Computed values

At the r2SCAN+rVV10 level, CuC<sub>10</sub>N<sub>2</sub>H<sub>8</sub>Cl<sub>4</sub> [P-1, no. 2] shows a quadrupole coupling size (Cu) of 52.5 MHz and a highest NQR line (Cu) of 26.3 MHz.

According to r2SCAN+U, La<sub>2</sub>CoHfO<sub>6</sub> [P2<sub>1</sub>/c, no. 14] has an elastic constant (C46) of 4.3 GPa.